[r2SCAN] amorphous In-Ga oxide (In:Ga = 2:1), Ga atom (bonded to 4 O; to 5 O without the defect; 3.38 Å from the defect) at an O vacancy (charge 0; the missing O was bonded to 1 In and 2 Ga; nearest metals In at 1.5 Å, Ga at 1.9 Å, In at 3.2 Å, Ga at 3.2 Å and Ga at 3.4 Å) (remark: not checked against measurements; a learned potential made the glass; includes a lasting rearrangement of the glass; with the core hole its sign may differ): initial-state Ga 1s binding-energy shift (relative to its element's mean in the defect-free film) = -0.13 eV, initial-state Ga 1s binding-energy shift (relative to the same atom without the defect) = 0.24 eV
[r2SCAN] amorphous oxide of In and Ga in the atomic ratio 1:1, Ga atom (bonded to 4 O; 2.61 Å from the defect) at interstitial H (charge +1; as a hydroxyl; nearest metals Ga at 2.5 Å, In at 2.6 Å, Ga at 2.6 Å, Ga at 2.7 Å and In at 2.8 Å) (remark: not checked against measurements; a learned potential made the glass; includes a lasting rearrangement of the glass; without the cell's charged background, about 0.2 eV higher per unit of positive charge; with the core hole its sign may differ): initial-state Ga 1s binding-energy shift (relative to its element's mean in the defect-free film) = -0.02 eV, initial-state Ga 1s binding-energy shift (relative to the same atom without the defect) = 0.08 eV
[r2SCAN] amorphous oxide of Ga and Zn in the atomic ratio 5:1, Ga atom (bonded to 5 O; 3.51 Å from the defect) at interstitial H (charge -1; as H on metal; nearest metals Ga at 1.5 Å, Zn at 2.0 Å, Ga at 3.0 Å, Ga at 3.3 Å and Ga at 3.3 Å) (remark: not checked against measurements; a learned potential made the glass; usually not the lowest form at this charge; includes a lasting rearrangement of the glass; without the cell's charged background, about 0.2 eV higher per unit of positive charge; with the core hole its sign may differ): initial-state Ga 1s binding-energy shift (relative to its element's mean in the defect-free film) = 0.30 eV, initial-state Ga 1s binding-energy shift (relative to the same atom without the defect) = 0.01 eV
[r2SCAN] low-density amorphous InGaZnO4 (5.53 g/cm³), Ga atom (bonded to 4 O; 3.72 Å from the defect) at an O vacancy with one H 2.7 Å away (charge -1; as H on metal; the missing O was bonded to 1 Ga and 2 Zn; the metals nearest to the vacant site are Ga at 1.4 Å, Zn at 1.8 Å, Ga at 2.9 Å, Zn at 3.4 Å and Ga at 3.7 Å) (remark: not checked against measurements; a learned potential made the glass; metals trap two of the electrons, and in HSE06 such forms are almost never as stable as charge +1; without the cell's charged background, about 0.2 eV higher per unit of positive charge; with the core hole its sign may differ): initial-state Ga 1s binding-energy shift (relative to its element's mean in the defect-free film) = -0.37 eV, initial-state Ga 1s binding-energy shift (relative to the same atom without the defect) = 0.14 eV